First-principles data

harmonic transition-state theory on r²SCAN+rVV10//rev-vdW-DF2 predicts that the dissociation of adsorbed SiHCl3 into adsorbed SiHCl2 and Cl on F-covered, Si-terminated tetragonal WSi2(112) (14.5 F nm⁻²) (1.24 nm² cell) (remark: the same calculation in rev-vdW-DF2 missed its lab check on clean surfaces' barriers; the surface itself rearranges; the layer rearranges into a lower form than its reference; the layer has a lower arrangement that the search missed; counts from the reactant's rearranged layer; the top may be too high, as its layer is in a higher form than the reactant's; may include a further rebuilding of the surface; only an estimate, as no saddle converged) has a lg(k_fwd/s⁻¹) at 200 °C of -15.6, a lg(k_fwd/s⁻¹) at 300 °C of -10.7 and a lg(k_fwd/s⁻¹) at 400 °C of -7.3.
harmonic transition-state theory on r²SCAN+rVV10//rev-vdW-DF2 predicts that the reaction Ir(CH2CHCHCH2)(Cp)* → Ir(cyclo[CCHCHCHCH])(CH2CHCHCH2)* + H* on Ir(111) precovered with 1.9 (Cp) per nm² (1.61 nm² cell) (remark: the same calculation in rev-vdW-DF2 missed its lab check on clean surfaces' barriers; the layer has a lower arrangement that the search missed; may be too fast, as any rise to the separated fragments isn't counted) has a lg(k_fwd/s⁻¹) at 200 °C of 12.0, a lg(k_fwd/s⁻¹) at 300 °C of 12.1 and a lg(k_fwd/s⁻¹) at 400 °C of 12.3.
harmonic transition-state theory on rev-vdW-DF2 gives the reaction Ni(Cp)* → Ni* + (Cp)* on Al-terminated Ni2Al3(10-11) (remark: this method missed its lab check on barriers; a much lower path may exist) a lg(k_fwd/s⁻¹) at 200 °C of -2.2, a lg(k_fwd/s⁻¹) at 300 °C of 0.2, a lg(k_fwd/s⁻¹) at 400 °C of 1.9 and a log10 of the reverse rate constant in s⁻¹ at 300 °C, per site at unit coverages of 6.9.
harmonic transition-state theory on rev-vdW-DF2 gives the reaction AlI* → Al* + I* on Al-terminated D023-ZrAl3(110) (remark: this method missed its lab check on barriers) a lg(k_fwd/s⁻¹) at 200 °C of 10.5, a lg(k_fwd/s⁻¹) at 300 °C of 10.8, a lg(k_fwd/s⁻¹) at 400 °C of 11.1, a log10 of the reverse rate constant in s⁻¹ at 300 °C, per site at unit coverages of 6.9 and a log10 of the reaction probability per incident gas molecule at 300 °C of 0.0.
harmonic transition-state theory on rev-vdW-DF2 predicts that the reaction SiH3CH3* → CH3* + SiH3* on Si-terminated PtSi(011) (axes b < a < c) precovered with 3.8 CH3 per nm² (1.58 nm² cell) (remark: this method missed its lab check on clean surfaces' barriers) has a lg(k_fwd/s⁻¹) at 200 °C of -2.2, a lg(k_fwd/s⁻¹) at 300 °C of 0.2, a lg(k_fwd/s⁻¹) at 400 °C of 1.8, a log10 of the reverse rate constant in s⁻¹ at 300 °C, per site at unit coverages of -10.0 and a log10 of the reactive sticking coefficient at 300 °C, neglecting site blocking by the layer of -12.1.
harmonic transition-state theory on optB88-vdW//rev-vdW-DF2 predicts that the reaction cyclo[CH(CH3)CH2CH2CH2CH2]* → cyclo[C(CH3)CH2CH2CH2CH2]* + H* on Si-terminated HfSi(210) (axes b < c < a) (remark: the same calculation in rev-vdW-DF2 missed its lab check on barriers) has a lg(k_fwd/s⁻¹) at 200 °C of 1.5, a lg(k_fwd/s⁻¹) at 300 °C of 3.4, a lg(k_fwd/s⁻¹) at 400 °C of 4.7, a log10 of the reverse rate constant in s⁻¹ at 300 °C, per site at unit coverages of 8.7 and a log10 of the reaction probability per incident gas molecule at 300 °C of -7.0.
harmonic transition-state theory on r²SCAN+rVV10//rev-vdW-DF2 gives the reaction SiH4* → SiH3* + H* on Si-terminated CoSi2(111) precovered with 4.0 (Cp) per nm² (1.49 nm² cell) (remark: the same calculation in rev-vdW-DF2 missed its lab check on clean surfaces' barriers; the layer has a lower arrangement that the search missed; the barrier may be too high, as the path starts above the reactants' lowest state; the saddle has no imaginary mode on a rigid slab; the layer rearranges into a higher form than its reference, and a lower one may exist; DFT didn't follow the whole path) a lg(k_fwd/s⁻¹) at 200 °C of 4.9, a lg(k_fwd/s⁻¹) at 300 °C of 6.0, a lg(k_fwd/s⁻¹) at 400 °C of 6.7 and a log10 of the reactive sticking coefficient at 300 °C, neglecting site blocking by the layer of -5.8.
harmonic transition-state theory on r²SCAN+rVV10//rev-vdW-DF2 gives the reaction Ru(C6H6)(chd)* → Ru(C6H6)* + chd* on Al-terminated RuAl(100) precovered with 1.2 chd per nm² (1.61 nm² cell, chd: 1,3-cyclohexadiene) (remark: the same calculation in rev-vdW-DF2 missed its lab check on clean surfaces' barriers; no saddle, and the path may rise further; may be too fast, as any rise to the separated fragments isn't counted) a lg(k_fwd/s⁻¹) at 200 °C of -25.0, a lg(k_fwd/s⁻¹) at 300 °C of -18.5, a lg(k_fwd/s⁻¹) at 400 °C of -14.0 and a log10 of the reactive sticking coefficient at 300 °C, neglecting site blocking by the layer of -28.9.
harmonic transition-state theory on rev-vdW-DF2 predicts that the surface reaction N2O_ads → N2_ads + O_ads on Ru(0001) with 5.9 × 10¹⁴ cm⁻² of preadsorbed Cl (1.02 nm² cell) (remark: this method missed its lab check on clean surfaces' barriers; the saddle is mainly another motion than the bond's breaking) has a lg(k_fwd/s⁻¹) at 200 °C of 4.6, a lg(k_fwd/s⁻¹) at 300 °C of 5.9, a lg(k_fwd/s⁻¹) at 400 °C of 6.8, a log10 of the reverse rate constant in s⁻¹ at 300 °C, per site at unit coverages of -19.3 and a log10 of the reactive sticking coefficient at 300 °C, neglecting site blocking by the layer of -3.6.
harmonic transition-state theory on r²SCAN+rVV10//rev-vdW-DF2 predicts that the reaction CH3OH* → CH2OH* + H* on Rh(211) precovered with 2.8 CH2CHCH2 per nm² (1.07 nm² cell) (remark: the same calculation in rev-vdW-DF2 missed its lab check on clean surfaces' barriers; the slab's lower magnetic state isn't used) has a lg(k_fwd/s⁻¹) at 200 °C of 6.5, a lg(k_fwd/s⁻¹) at 300 °C of 7.6, a lg(k_fwd/s⁻¹) at 400 °C of 8.3 and a log10 of the reverse rate constant in s⁻¹ at 300 °C, per site at unit coverages of 6.2.
harmonic transition-state theory on rev-vdW-DF2 gives Ni(CO)4* ⟶ Ni(CO)3* + CO* on Al/Ni-terminated NiAl(110) with a CH3CH(CH2)CH3 areal density of 2.1 per nm² (0.94 nm² cell) (remark: this method missed its lab check on clean surfaces' barriers; an adsorbed state may be short-lived; no saddle, as the path falls straight to the products; may be too fast, as any rise to the separated fragments isn't counted) a lg(k_fwd/s⁻¹) at 200 °C of 13.0, a lg(k_fwd/s⁻¹) at 300 °C of 13.1 and a lg(k_fwd/s⁻¹) at 400 °C of 13.1.
harmonic transition-state theory on optB88-vdW//rev-vdW-DF2 predicts that CoH(PF3)4* → CoH(PF3)3* + PF3* on PF3-precovered (2.6 nm⁻²) Co/Si-terminated CoSi(100) (1.56 nm² cell) (remark: the same calculation in rev-vdW-DF2 missed its lab check on clean surfaces' barriers; an earlier saddle may be higher; may be too fast, as any rise to the separated fragments isn't counted) has a lg(k_fwd/s⁻¹) at 200 °C of 12.8, a lg(k_fwd/s⁻¹) at 300 °C of 12.8 and a lg(k_fwd/s⁻¹) at 400 °C of 12.8.